At the r2SCAN level, NaScSnO4 (Pmc21) shows a formation energy per atom of -2.58 eV per atom.

According to r2SCAN+U+rVV10, CsMoTcO7(100) surface (Pnnm) has a VBM depth below vacuum of 7.01 eV.

At the r2SCAN+rVV10 level, alpha-gallium germanium telluride shows a ρ_calc of 5.40 g/cc, an energy above the convex hull of competing phases of -3 meV/atom and a cohesive energy of 3.48 eV per atom. As measured, GaGeTe (R-3m) has a density of 5.3 g/cm³ (rhombohedral, directly measured, below X-ray density).

At the r2SCAN level, CoNi12Ga3 (Im-3m) shows a formation energy per atom of -0.20 eV per atom.

At the r2SCAN level, Sc2NiRu (Fm-3m) (remark: the magnetic order is undecided) shows a maximum local moment m_max of 0.29 Bohr magnetons, a μ0M of 0.03 T, an abs((N_↑ − N_↓)/(N_↑ + N_↓)) at EF of 14 % and a magnetic energy difference ΔE = E_other − EFM (lowest-energy other order) of 2 meV per magnetic atom.

At the r2SCAN level, MgVSi2O6 (C2/c) shows a formation energy per atom of -2.88 eV per atom.

According to r2SCAN, the (001) facet of calcium nickel nitride (CaNiN) (P42/mmc) (spin-paired calculation) has a surface energy γ of 1.45 J m⁻².

According to r2SCAN, CaSnTe2 (R-3m) has a net spin moment of 0.00 μB/atom.

At the r2SCAN+rVV10 level, RbYThTiO6 (P4/nmm) shows a B0 of 120 GPa.

According to DD-r2SCANH, beryllium orthophosphate (Be3(PO4)2) (R3) has a difference between the lowest direct and fundamental band gaps (E_dir − Eg) in DD-r2SCANH of 0.00 eV.

According to r2SCAN+U, beta-bismuth iron oxide(120) surface (Pnma) has a VBM depth below vacuum of 5.67 eV.

According to r2SCAN+rVV10, TlInSeS(10-17) surface (R3m) has a surface energy γ of 0.41 J m⁻².

According to r2SCAN, ordered In1.5Al0.5O3 (Cm) has a ρ_calc of 6.05 g/cc and a cohesive energy of 4.87 eV per atom.

According to DD-r2SCANH with spin-orbit coupling, LiZnSnSbO6 (Pnn2) has a calculated band gap of 5.14 eV.

According to r2SCAN+rVV10, averaged at 300 K, ScGaTeO6 (P321) has an avg. mh* of 10.18 mₑ.

At the HSE06 level, Bi4Ti3O12 (Pc) shows a calculated minimum direct energy gap of 3.98 eV and a calculated band gap with SOC of 3.42 eV. When Bi4Ti3O12 (phase not stated) is measured, the band gap is 3.1 eV.

At the LDA level, V2Re(211) surface (I4/mmm) shows a surface energy γ of 3.91 J m⁻².

At the r2SCAN+rVV10 level, ordered Ge0.5Si0.5O2 (P3121) shows a ρ_calc of 3.59 g/cc, an energy above the convex hull of competing phases of 62 meV/atom and a cohesive energy of 5.80 eV per atom.

According to HSE06+D3, Bi3AsO6 (P-1) has a net spin moment of 0.00 μB/atom.

According to HSE06, LiGdCu8Sb6F48 (R-3) has a calculated band gap of 1.12 eV.

At the r2SCAN level, lithium scandium oxide (LiScO2) (R-3m) shows a shear modulus of 70 GPa and a tensile modulus of 176 GPa.

According to r2SCAN, Ir4GaAl3 (P4/mmm) has a calculated band gap of 0.00 eV.

At the r2SCAN level, Pt4Cu2ZnAl (P4/mmm) shows an average volume per atom of 13.8 A^3/atom.

At the r2SCAN+U level, Ba4Cu3O6(SO4) (I-43m) shows a net spin moment of 0.00 μB/atom.